Compound  Space group  System  Method  Remark  Result
amorphous Ga-Zn oxide (Ga:Zn = 5:1)  -  Ga atom (bonded to 5 O; 3.84 Å from the defect) at an O vacancy holding one H (charge +1; as H on metal; the missing O was bonded to 3 Ga; nearest metals Ga at 1.7 Å, Ga at 1.8 Å, Ga at 2.6 Å, Ga at 3.3 Å and Ga at 3.4 Å)  HSE06 on r²SCAN geometries  such values missed their lab check; a learned potential made the glass; includes a lasting rearrangement of the glass  quadrupole coupling C_Q of ⁷¹Ga 6.6 MHz
Cu_4/m-WO3(001) (clean surface)  -  without surface reaction  rev-vdW-DF2  the same calculation in r2SCAN+rVV10 missed its lab check; the flat form isn't level  energy of the heaped or upright form less the flat-lying form 0.00 eV
interstitial H near the HfSiO4/Si(001) interface  -  3.7 Å into the Si from interface 1, the upper (001) face of Si against HfSiO4, bonded to 2 Si at charge +1, bonded to 1 Si at charge -1  HISS  one site in one model; its depth differs with its charge; the same calculation in HSE06 missed its lab check  effective correlation energy U (charge 0) -0.74 eV
the reaction H2O2* → OOH* + H* on Rh(111) precovered with 6.0 Cl per nm²  -  1.01 nm² cell  optB88-vdW//rev-vdW-DF2  not checked against measurements; an adsorbed state may be short-lived  reaction energy (each species adsorbed separately) 0.39 eV
amorphous Ga-Zn-O with Ga:Zn = 1:1  -  Ga atom (with a share of the trapped electrons; neighbours O at 1.87, 1.93 and 1.97 Å; nearest metal Ga at 2.58 Å; 2.96 Å from the defect) at interstitial H (charge -1; as a hydroxyl; nearest metals Zn at 2.6 Å, Ga at 2.6 Å, Zn at 2.7 Å, Zn at 2.8 Å and Ga at 2.9 Å)  r²SCAN ΔSCF  not checked against measurements; a learned potential made the glass; metals trap two of the electrons; without the cell's charged background, about 0.2 eV higher per unit of positive charge  core-level Ga 2p binding-energy shift (relative to its element's mean in the defect-free film) -0.32 eV
amorphous Ga-Zn-O with Ga:Zn = 1:2  -  O atom (bonded to 3 Ga; 2.88 Å from the defect) at an O vacancy (charge 0; the missing O was bonded to 1 Ga and 3 Zn; nearest metals Ga at 1.4 Å, Zn at 2.0 Å, Zn at 2.4 Å, Zn at 2.5 Å and Ga at 3.4 Å)  r2SCAN  not checked against measurements; a learned potential made the glass; includes a lasting rearrangement of the glass; with the core hole its sign may differ  initial-state O 1s binding-energy shift (relative to its element's mean in the defect-free film) 0.30 eV; initial-state O 1s binding-energy shift (relative to the same atom without the defect) -0.56 eV
MeCp adsorbed on Ir(100)  -  -  rev-vdW-DF2  -  net Bader charge on the adsorbate -0.11 e; work function change on adsorption (one adsorbate per 1.19 nm²) -0.97 eV; highest harmonic wavenumber of the adsorbate 3103 cm-1
gas-phase dissociation Nb(tBu)Cl4⁻ → NbCl4 + tBu⁻  -  -  ωB97M-V//ωB97X-D3(BJ)  not checked against measurements  dissociation energy at 0 K 4.22 eV
bare amorphous InGaZnO4  -  band of the symmetric Zn-O stretch of O bonded to Al and three Zn (mixed with the motion of the slab's own bonds; one mode per cell) at the reacting site before the step AlMe2* → AlMe* + Me* (earlier: AlMe3 monomer dissociates at its bond to Me), 1.2 nm² cell  r²SCAN+rVV10  such values missed their lab check in r2SCAN+rVV10; one small patch, and a learned potential made the glass; less sure, as it couples to atoms that were held  harmonic wavenumber 515 cm-1
cubic Y2O3  Ia-3  Al on Y's site next to Hf on Y's site, charge +1, C1 symmetry, atom: the defect's Al, with 4 O as neighbours  r2SCAN  the structure may be metastable in r2SCAN  single-atom (Einstein) wavenumber (stiffest axis, with all other atoms held) 483 cm-1; single-atom (Einstein) wavenumber (middle axis, with all other atoms held) 448 cm-1; single-atom (Einstein) wavenumber (softest axis, with all other atoms held) 365 cm-1
Si-doped Zn2SnO4 (P4122) with 3.12% of the Zn sites substituted (7.7×10²⁰ cm⁻³)  -  dopants: neutral and periodic, site neighbors: 4 O, lattice: undoped r2SCAN, site symmetry: 2, SOC: off  r2SCAN  not checked against measurements; another form is close in energy, and other methods may prefer it  Fermi level above the conduction band edge 1.371 eV
the aqueous oxidation of the Si-H bond of Si-H on the dimer of a nine-atom cage cut from Si(100) and capped with H (a cluster model of silicon) by H2O2  -  3 further explicit waters, etchant at 1 mol/L, an alternative to the lowest path found, one-step oxidation  ωB97M-V/SMD//B3LYP-D4  this method missed its lab check  Gibbs energy barrier at 25 °C (largest rise from the reactants or any minimum reached first) 143.7 kJ/mol
Zn-doped InSb (F-43m, 4.5×10²⁰ cm⁻³, 3.12% of In sites substituted)  -  regular array of uncharged dopant atoms, r2SCAN+rVV10-optimized cell of the undoped host, spin-orbit effects omitted  LAK on r²SCAN geometries  not checked against measurements  shift of the valence band edge on doping (aligned at the host's cores) 0.049 eV; spectral weight kept by the valence band edge 99 %; share of the valence band edge on Zn 0.9 %; shift of the conduction band edge on doping (aligned at the host's cores) 0.042 eV; spectral weight kept by the conduction band edge 100 %; share of the conduction band edge on Zn 1.1 %
gas-phase reaction NiCl2(NH2Me) → NiCl2 + MeNH2  -  -  a collision-limit estimate on CCSD(T)//PBE0-D3(BJ)  not checked against measurements; the program warned about an electronic state  log10 of an upper bound on the high-pressure rate constant in s⁻¹ (200 °C) 1.7; log10 of an upper bound on the high-pressure rate constant in s⁻¹ (300 °C) 4.4; log10 of an upper bound on the high-pressure rate constant in s⁻¹ (400 °C) 6.2
BN in the cubic F-43m structure with 3.12% of the N atoms replaced by Se (2.7×10²¹ cm⁻³)  -  without spin-orbit coupling, periodic arrangement of neutral dopant atoms, undoped bulk r2SCAN cell dimensions  r2SCAN  the same calculation in HSE06 missed its lab check  optical effective mass of the electrons 0.450 m_e; unscreened plasma energy 2.85 eV
monoclinic ZrO2  P21/c  Cl on O's site next to interstitial F, charge -1, spin 1/2, on the O site with 3 Zr at a mean 2.09 Å, about C1 symmetry, nucleus: Zr with 6 O at 2.12 to 2.30 Å and 1 Cl at 2.48 Å, with the most spin  r²SCAN on HSE06 geometries  not checked against measurements  quadrupole coupling eQVzz/h of ⁹¹Zr -25.1 MHz
zinc-blende GeSi  -  Ag substituting for Ge, modeled as ordered, q = -1 defects at 1E20/cm³, no phonon scattering by electrons or holes  HSE06 (partly with r²SCAN force constants) + T-matrix and Boltzmann transport  the same calculation in r2SCAN missed its lab check on dopants that give free carriers; rough, as its electronic state depends on the k-points; the real, disordered material conducts heat much less well; the force constants are rough  mean phonon-defect scattering rate (0.5 THz) 0.17 ns⁻¹; mean phonon-defect scattering rate (1 THz) 4.2 ns⁻¹; mean phonon-defect scattering rate (1.5 THz) 78 ns⁻¹; mean phonon-defect scattering rate (2 THz) 230 ns⁻¹; mean phonon-defect scattering rate (3 THz) 110 ns⁻¹; mean phonon-defect scattering rate (4 THz) 82 ns⁻¹
hydroxylated anatase TiO2(001) slab with 4.7 terminally bound OH per nm² of surface  -  O atom (bonded to O and 3 Ti of the surface) of adsorbed atomic O, surface coverage 0.78 nm⁻²  r²SCAN ΔSCF on r²SCAN+rVV10 geometries  not checked against measurements; the real surface's full reconstruction is left out; a bond of the surface opens  initial-state part of the O 1s shift (relative to O bonded to 2 H in gaseous H2O) 2.92 eV
first intermediate in the aqueous cleavage of the Si-O bond of Si(CH2CH2CF3)(OH)2-OSiH3 (a cluster model of a low-k film or a silane's monolayer) by HF with H3O⁺  -  3 further explicit waters, etchant at 1 mol/L, its parts already together, associative path; at this point: adduct  ωB97M-V/SMD//B3LYP-D4  -  Si-O Wiberg bond order (bond to the leaving group) 0.72; intrinsic atomic orbital charge on the central Si 1.83 e; intrinsic atomic orbital charge on the leaving O -1.01 e; Si-F Wiberg bond order (new bond) 0.51
cubic Sc2O3  Ia-3  Bi on Sc's site, on the 8a site with 6 O neighbours at a mean 2.12 Å  r²SCAN with HSE06 band edges  spin-orbit coupling matters here, and is left out; the host's gap may be too narrow  transition level above valence band (+2/0) 1.90 eV; transition level below conduction band (+2/0) 3.79 eV; transition level above valence band (0/-2) 4.88 eV; transition level below conduction band (0/-2) 0.81 eV
adsorbate-free Mo(110)  -  N atom (bonded to C and Ta, and to Mo of the surface) of intact adsorbed Ta(NtBu)(NEt2)3, surface coverage 0.65 nm⁻²  r²SCAN ΔSCF on r²SCAN+rVV10 geometries  its lab check passed, but had no case like this  core-level N 1s binding energy (from the Fermi level, calibrated to one measured line) 396.87 eV
cubic indium phosphide  F-43m  complex of Be substituting for In and O substituting for P, ground-state configuration in each charge state  r2SCAN  -  relaxation volume (charge 0) -31.5 Å³; slope of the formation energy with tensile biaxial strain in the (001) plane (charge 0) 122 meV/%; slope of the formation energy with tensile strain under uniaxial stress along [110] (charge 0, minimum over orientations) 20 meV/%; slope of the formation energy with tensile strain under uniaxial stress along [110] (charge 0, maximum over orientations) 101 meV/%
a free-standing (-111) film of 6 cation layers cut from monoclinic (P21/c) HfO2  -  with 2 H2O taken up on each face, doped with 1 Si for Hf per 44 Å² cell, dopants in the second cation layer  LDA on r²SCAN+rVV10 geometries  not checked against measurements; sensitive to the arrangement of H  change on doping in the vacuum-level step (face near the dopants minus far face) -0.65 eV
NbC  Fm-3m  Hf migration by the vacancy mechanism, on Nb's site, paired with a vacancy of Nb  RPBE on r²SCAN geometries  not checked against measurements; the ideal crystal is unstable in this method; activation energies built on it missed their lab check  migration barrier (in all three dimensions) 5.01 eV; top of the highest hop in which the guest moves (above the lowest guest-vacancy pair) 5.01 eV